Ta2Nb2CN [Imm2] by r2SCAN+SOC → formation energy -0.7 eV per atom
Al5P2As2Sb [R3m], pressurized to 6 GPa by DFT (LDA) → volume 21 Å³ per atom
LT-TiPtGe, uniaxially strained by +2% along [001], zero transverse strain by hybrid DFT (HSE06) (remark: without LO-TO splitting) → highest zone-center phonon 244 cm⁻¹
InVO2 [R-3m], sheared by +4.5% between the [0001] and [1-100] axes by PET-OMat-S (machine-learned potential) → energy relative to the unstrained cell 2.731 meV/atom, shear stress 1.260 GPa
LaGe5 [Immm] by DFT (r2SCAN) → lowest optical phonon at the zone centre (negative if imaginary) 74.74 cm⁻¹
HfCu4Au [F-43m], in the unit cell of HfNi4Au by OFR2 → density of states within about 0.2 eV of the Fermi level 0.516 states/eV per atom
PdNiSi [P4/nmm] by DFT (LDA) → formation energy -0.7 eV per atom
BiInTe3 [P2_1/m] by PET-OMAD-S (machine-learned potential) → volume 33 Å³ per atom
K2CdSiS3Te [Cm] by r2SCAN+SOC → formation energy -1.0 eV per atom
HfZrMoCo [P4mm], on the lattice of HfZrMoRh by SCAN → density of states within about 0.2 eV of the Fermi level 0.901 states/eV per atom, mean Fermi velocity 3.758 10⁵ m/s, spin polarisation near the Fermi level -0.72 %, largest spin moment on one atom 1.393 μB
Au2S2IBr [P1] by rVV10 → computed band gap 0.3 eV
Ru2RhAg [Pmmm] by optB88-vdW → density of states within about 0.2 eV of the Fermi level 1.327 states/eV per atom, mean Fermi velocity 3.150 10⁵ m/s
RhAl3 [Cmcm] by DFT (PBEsol) → elastic Debye temperature 457.9 K
CoCN2 [P63/mmc] by optB86b-vdW → volume 9 Å³ per atom
Cd2Hg2ZnSe5 [R3m], -1.2% biaxial strain in the (10-10) plane by hybrid DFT (HSE06) → volume 28 Å³ per atom
SiGe [P-4m2] by HSE12s → computed band gap 0.9 eV; vs observed: Si0.5Ge0.5 (alloy, amorphous): optical gap 1.45 eV (film, hydrogenated a-Si,Ge:H, about 50 at.% Ge, glow discharge, Tauc plot)